First-principles data

Q: What does r²SCAN give for HfZrCu<sub>2</sub>P<sub>2</sub> (P-3m1, No. 164)?
A: The crystallographic density D<sub>x</sub> is 8.50 g/cm3, the atomisation energy per atom is 5.30 eV/atom and the total DOS at the Fermi energy is 0.21 per eV per atom.